1. Ti2Ta2NbCo5 (space group P4/mmm, no. 123), (110) biaxial strain, ε∥ = +3%, ε⊥ = 0: WC density of states within about 0.2 eV of the Fermi level 1.203 states/eV per atom
2. Fe3Pd2 (space group Fmmm, no. 69), same cell size and shape as Fe3Co2: PBEsol density of states within about 0.2 eV of the Fermi level 0.954 states/eV per atom, spin polarisation near the Fermi level 4.53 %, largest spin moment on one atom 2.293 μB
3. PtCd2 (space group Fm-3m, no. 225): PBE density of states within about 0.2 eV of the Fermi level 0.312 states/eV per atom, mean Fermi velocity 10.54 10⁵ m/s, shear modulus (Hill average) 14.86 GPa, Young's modulus (Hill average) 42.02 GPa, elastic constant C11 100.7 GPa, elastic constant C12 71.07 GPa
4. WVS2Te2, nanosheet, same cell size and shape as WMoS2Te2: PBE density of states within about 0.2 eV of the Fermi level 0.585 states/eV per atom, spin polarisation near the Fermi level -28.45 %, largest spin moment on one atom 0.331 μB
5. SrTi2ZrO6 (space group P4/mmm): PBE density of states within about 0.2 eV of the Fermi level 0.521 states/eV per atom, spin polarisation near the Fermi level 10.70 %
6. Cr3NbN4 (space group P4/mmm, no. 123): revPBE density of states within about 0.2 eV of the Fermi level 0.401 states/eV per atom, spin polarisation near the Fermi level 24.96 %, largest spin moment on one atom 2.733 μB
7. Nb2S3Se, sheet: PBE density of states within about 0.2 eV of the Fermi level 0.840 states/eV per atom
8. Y2RhZn (space group P4/mmm, no. 123), (001) biaxial strain, ε∥ = +3%, ε⊥ = 0: PBE density of states within about 0.2 eV of the Fermi level 0.763 states/eV per atom, energy relative to the unstrained cell 19.81 meV/atom, mean in-plane stress, positive in tension 4.823 GPa
9. SiGa (space group I-4m2, no. 119): r²SCAN+rVV10 density of states within about 0.2 eV of the Fermi level 0.422 states/eV per atom, mean Fermi velocity 11.53 10⁵ m/s
10. LuNi4Sn (space group F-43m, no. 216), biaxial ε∥ = +1.5%, (001) plane: r2SCAN density of states within about 0.2 eV of the Fermi level 0.844 states/eV per atom
11. ZrSnS2Se2, nanosheet, +1.2% equibiaxial in-plane strain: PBE density of states within about 0.2 eV of the Fermi level 0.161 states/eV per atom, energy relative to the unstrained cell 2.533 meV/atom, mean in-plane stress, positive in tension 0.847 N/m
12. HfZr2Nb2C2N3 (space group Imm2, no. 44), +2.4% strain along [100], no Poisson relaxation: PBEsol density of states within about 0.2 eV of the Fermi level 0.330 states/eV per atom, energy relative to the unstrained cell 9.979 meV/atom, uniaxial stress, positive in tension 11.62 GPa